Computed values

| Compound | Space group | Case | Functional | Remark | Result |
|---|---|---|---|---|---|
| Ru6Co6Cu3Ni intermetallic | Fmm2 | - | r²SCAN | doubtful | volume 12.2 Å³/atom |
| A-lanthana | - | (10-11) surface plane, slab thickness = 11.8 Å | PBEsol | - | VBM depth below vacuum 2.18 eV |
| barium yttrium oxide (Ba2Y2O5) | C2/m | (010) surface plane, slab thickness = 4.3 Å | PBEsol | - | E_surf 0.52 J m-2 |
| GaB4P5 | Imm2 | Si substituting for B (site 1 of 2), 1 in 12 | r²SCAN+rVV10 | - | substitution energy 1.60 eV |
| Sc8Bi3SbS4 | Fmm2 | - | r²SCAN | - | volume 22.4 Å³/atom |
| NbMo4Cr intermetallic | P4/mmm | - | HSE06 | - | density of states N(E) averaged over approximately E_F ± 0.2 eV 0.501 states/eV per atom |
| RaB2PbO6 | R-3 | neutral copper interstitial defect (Cu_{i}), vs. pure elements, 30 atoms/cell | r²SCAN+rVV10 | doubtful: it includes the strain energy of another functional's geometry | E_form 1.47 eV |
| lanthanum aluminum silicide (La2AlSi) | Amm2 | (010) surface plane, slab thickness = 4.5 Å | LDA | doubtful: it includes the strain energy of another functional's geometry | E_surf 1.21 J m-2 |
| CrPO4F | C2/c | N substituting for O (site 1 of 2), 1 in 16 | GW (G₀W₀@r²SCAN) | doubtful | calculated maximum bandgap in the neighbourhood of the Fermi energy 1.073 eV |
| silver gold vanadium selenide (Ag2AuVSe4) | P-42m | - | r²SCAN | doubtful: the cell and its end members may not have kept one structure | mixing enthalpy with respect to P-43m Au3VSe4 and P-43m Ag3VSe4 -0.402 meV per atom |
| Ca2PdAl3 intermetallic | R-3m | neutral aluminum vacancy (V_{Al}), simulation box of 24 atoms | HSEsol | - | density of states N(E) averaged over approximately E_F ± 0.4 eV 0.395 states/eV per atom |
| ordered GeS0.5Se0.25Te0.25 | R3m | - | HSE06 | - | volume 23.1 Å³/atom |
| hafnium zirconium manganese silicide (HfZrMnSi2) | C2/m | - | r²SCAN | - | formation energy from the elements -0.72 eV/atom |
| CaLa2Zn intermetallic | Immm | (010) surface plane, slab thickness = 10.8 Å | r²SCAN | - | density of states N(E) averaged over approximately E_F ± 0.2 eV 1.110 states/eV per atom |
| Sr2CaIr intermetallic | Pnma | iron-on-iridium substitution (Fe_{Ir}), 1 of 8 replaced | PET-OMat-S (machine-learned potential) | - | substitution energy 2.34 eV |
| calcium palladium nitride (Ca4PdN2) | Cmcm | scandium-on-calcium substitution (Sc_{Ca}) (4-fold site), 1 of 16 replaced | r²SCAN | doubtful: the cells may differ in a second way, such as a distortion that only some of them made, so their differences needn't come from the stated change | mean distance between the dopant and its 4 nearest neighbours 2.449 Å |